DFT-r2SCAN run on Mg4Pd5Sn4 (R3m) (remark: metallic, and in good metals electrons carry most of the heat) finished: Pugh's ratio B/G = 2.74, P-wave velocity VP = 4.42 km/s, transverse elastic wave velocity vt = 2.19 km/s, average sound velocity = 2.46 km/s, Debye temperature = 272 K, κL,min = 0.67 W/m·K
DFT-r2SCAN run on La2Ni3 (Immm) finished: crystallographic density Dx = 7.94 g/cm3
DFT-r2SCAN run on MgZrInGa (Pmmm) finished: free-carrier plasma frequency = 5.11 eV, square root of the mean-square Fermi velocity = 8.22 ×10⁵ m/s, resistivity–mean free path product (ρλ) = 16.6 ×10⁻¹⁶ Ω m², smallest intraband plasma frequency = 4.87 eV, ħω_p (max) = 5.35 eV, ρλ along the most favorable axis = 15.9 ×10⁻¹⁶ Ω m²
DFT-r2SCAN run on Ba2PuPoO6 (C2/m) finished: effective density of states in the valence band at 300 K = 4.4e+19 cm^-3, splitting between the top valence band and the next same-spin band = 0.33 eV, ΔE to VB top of opposite spin = 0.71 eV